First-principles data

Calculations on InGaSSe (P63mc) with r2SCAN+D3(BJ)-ATM yield an atomic volume of 25.6 Å³ per atom.